* Hf3ZrP4 [P3m1]: r2SCAN meta-GGA density of states within about 0.4 eV of the Fermi level 0.267 states/eV per atom